With r2SCAN+rVV10, we obtain for aluminum telluride (Cc) a ΔEf of -0.52 eV/atom. When Al2Te3 (phase not stated) is measured, the formation enthalpy is -76.2 kcal/mol (298 K, calorimetry). With r2SCAN, we obtain for NiTi2V2N3 (Pmmn) a maximum local magnetic moment of 0.77 μB, a saturation magnetic polarisation Js of 0.02 T and a magnitude of the spin polarization at the Fermi level of 4 %. Calculations on Zn2TiTe4 (Pnnm) with r2SCAN+rVV10 yield a cell volume per atom of 27.7 A^3/atom. Calculations on ZnIn2As2Te (Cc) with r2SCAN yield a magnetization M of 0.00 Bohr magnetons per atom. Calculations on SrW5Ge3 (P-1) with r2SCAN yield a ρ of 11.63 g cm⁻³, a formation energy ΔEcp relative to the most competing phases of 73 meV atom⁻¹ and a total density of states (TDOS) at EF of 0.38 per eV per atom. With HSE06, we obtain for Be2Al3BO8 (P2_1/m) a computed direct gap Eg^dir of 8.60 eV. Calculations on scandium aluminate (P6_3cm) with r2SCAN+U yield a magnetization M of 0.00 Bohr magnetons per atom. Calculations on Cs2AuBi(021) (P2_1/m) with r2SCAN yield a specific surface energy of 0.21 J/m^2. With r2SCAN+U+rVV10, we obtain for CrSi2O5 (C2/m) a cell volume per atom of 14.5 A^3/atom. With r2SCAN, we obtain for ScRhB (Pmma) a magnetization M of 0.00 Bohr magnetons per atom. With r2SCAN, we obtain for Na4Mn2Sc3RhO10 (P-3m1) a cell volume per atom of 11.4 A^3/atom. Calculations on FeScAlVN4 (Pc) with r2SCAN yield a maximum local magnetic moment of 3.23 μB, a saturation magnetic polarisation Js of 0.00 T and a magnetic energy difference ΔE = E_other − EFM (lowest-energy other order) of -41 meV per magnetic atom. With r2SCAN, we obtain for Sc5MgSi (Cm) a cell volume per atom of 22.7 A^3/atom. Calculations on Sr2Bi2NiMnGe2O12 (Cc) with r2SCAN yield a maximum local magnetic moment of 2.47 μB, a saturation magnetic polarisation Js of 0.25 T and a magnetic energy difference ΔE = E_other − EFM (lowest-energy other order) of 5 meV per magnetic atom. Calculations on Mg3Zn2O5 (C2/m) with r2SCAN yield a cell volume per atom of 9.5 A^3/atom. Calculations on MgIr2Si4O12 (P-1) with r2SCAN+rVV10 yield a bulk modulus K of 79 GPa. Calculations on mercury selenide(010) (Pnma) with r2SCAN+rVV10 yield a specific surface energy of 0.22 J/m^2. Calculations on Nb3SbS6 (P-6m2) with r2SCAN+rVV10 yield a magnetization M of 0.00 Bohr magnetons per atom. With r2SCAN+DMFT at 600 K with a fixed double counting, paramagnetic, we obtain for Li3Co4Ni3Ga8 (Cmmm) (double counting: fixed, bands: r2scan, kelvin: 600) a DMFT bandgap Eg in the PM phase of 0.0 eV, a largest long-lived local moment along one axis in paramagnetic DMFT of 0.67 μB and a largest instantaneous local magnetic moment along one axis from DMFT of 1.52 μB. With r2SCAN+U+rVV10, we obtain for CdMnGeO4 (Imma) a magnetization M of 0.00 Bohr magnetons per atom. Calculations on Na11BiSn4O16 (P2) (start: HSE06) with G₀W₀@HSE06 yield a minimum direct G0W0 band gap (HSE06 starting point) of 3.18 eV and an Eg^dir − Eg (HSE06+G0W0) of 0.10 eV. With r2SCAN, we obtain for Co4SbTe3 (P6_3/mmc) (spin-paired calculation) a ρ of 9.04 g cm⁻³, a cohesive energy per atom of 3.47 eV/atom and a total density of states (TDOS) at EF of 0.672 per eV per atom. With r2SCAN+U, we obtain for PbLa2ThW4O14 (C2/m) a computed electronic band gap of 0.90 eV. With r2SCAN, we obtain for Mg5Sn(CN2)6 (P-3m1) a ΔEf of -0.55 eV/atom.